DFT results

SnBiSbTe₄ [C2/m, #12] by rVV10 → formation energy -0.21 eV atom⁻¹
wurtzite CdTe [P6₃mc, #186], (101̄0) face, 4.0 Å thick film by DFT-PBE → surface energy σ 0.16 J m-2
CuInO₂ [P3m1, #156], (112̄0) face, 6.9 Å thick film by revPBE → average DOS within approximately ±0.2 eV of the Fermi level 0.675 states/eV per atom
CoNiCu₂ [I4̄m2, #119] by DFT-r2SCAN → average DOS within approximately ±0.4 eV of the Fermi level 0.747 states/eV per atom, spin polarization near EF -59.37 %, maximum spin magnetic moment on a single atom 1.882 μ_B
InGaZnO₄ [R3m, #160], substitutional cadmium on the gallium site, 1 in every 4 substituted by DFT-PBEsol → lattice constant a 3.358 angstrom, lattice constant c 25.80 angstrom, average bond length at the dopant site (5 nearest neighbors) 2.129 angstrom, ΔV_atom/V_atom 2.816 %
CoNi3B2 [Fmm2], (110) surface, 3.6 Å film by DFT-PBEsol → surface energy σ 2.71 J m-2
w-BN [P63mc], (11-20) surface, 12.8 Å film by HSEsol → calculated band gap Eg 5.38 eV [expt.: bulk BN (h-BN, P63/mmc): band gap = 5.97 eV (approximate)]
K₂PdO₂ [Immm, #71] by HSE06@PBE → calculated band gap Eg 3.19 eV
Mg₂Hg₂Se₃Te [P3m1, #156], substitutional arsenic on the tellurium site, 1 in every 4 substituted by DFT-PBE → lattice constant a 4.389 angstrom, lattice constant c 14.40 angstrom, average bond length at the dopant site (4 nearest neighbors) 2.590 angstrom, ΔV_atom/V_atom -1.599 %
3C-SiC [F-43m], (110) surface, 6.2 Å film, hydrogen-capped by optB88-vdW → ionisation energy 5.40 eV
MgZn4S5 [R3m], (11-20) surface, 5.8 Å film by r²SCAN+rVV10 (remark: doubtful: it includes the strain energy of another functional's geometry) → surface energy σ 0.69 J m-2
Ti₄CN [Cmmm, #65], (100) face, 3.5 Å thick film by DFT-PBEsol (remark: doubtful: it includes the strain energy of another functional's geometry) → surface energy σ 2.89 J m-2
Si2CGe [R3m] by SCAN → average DOS within approximately ±0.4 eV of the Fermi level 0.180 states/eV per atom
BAs [P6₃/mmc, #194], 2D slab, thickness of 2 layers by rev-vdW-DF2 → conduction-band effective mass 0.05 m_e
D022-ordered CrNi₃ by DFT-PBEsol (remark: not the ground state) → average DOS within approximately ±0.2 eV of the Fermi level 0.948 states/eV per atom, average band velocity magnitude at EF 2.479 10⁵ m/s, spin polarization near EF 35.21 %, maximum spin magnetic moment on a single atom 1.130 μ_B
Cd3SSe2 [Imm2] by CHGNet 0.3.0 (machine-learned potential) → mean atomic volume 28.7 Å³ per atom
W₄TaMo₃ [Pm, #6] by DFT-PBEsol → formation energy 0.07 eV atom⁻¹
Mg₃ZnO₄ [R3̄m, #166], (112̄0) face, 4.5 Å thick film by DFT-PBE → electron affinity χ 3.71 eV
SiGe [Cm], B substituting for Si (site 2 of 6), 1 in 18 by DFT (LDA) → lattice constant a 14.39 angstrom, b lattice parameter 3.844 angstrom, lattice constant c 9.213 angstrom, average bond length at the dopant site (4 nearest neighbors) 2.079 angstrom, ΔV_atom/V_atom -2.481 %
NiO₈ICl [R3, #146], 2D slab, 1 layer thick by PBE0 → magnetic moment per atom 0.18 μB/atom
Mg2CdZnS4 [P3m1], (11-20) surface, 6.0 Å film by SevenNet-0+D3(BJ) (machine-learned potential) → surface energy σ 0.72 J m-2
MgSn2O3 [P21/m], (010) surface, 4.0 Å film by MACE-MPA-0 (machine-learned potential) → surface energy σ 0.27 J m-2
BaSi [Cmcm, #63], (100) face, 7.4 Å thick film by PET-OMat-S (machine-learned potential) → surface energy σ 0.65 J m-2
NaLiPt₄ [F4̄3m, #216], neutral missing sodium atom, 24 atoms/cell by DFT-PBEsol (remark: doubtful) → average DOS within approximately ±0.4 eV of the Fermi level 0.476 states/eV per atom